[DFT-PBEsol] MgY2O4 (magnesium yttrium oxide) (space group Fd-3m): formation energy = -3.2 eV/atom
[LAK] Nb-Pd compound Nb3Pd (space group Pm-3n): formation energy = -0.1 eV/atom